Simulation summary

| formula | theory | calculated offset ΔE_g of the smallest direct gap above the bandgap from the mTASK meta-GGA [eV] |
|---|---|---|
| calcite-type ZnCO3 | mTASK | 0.92 |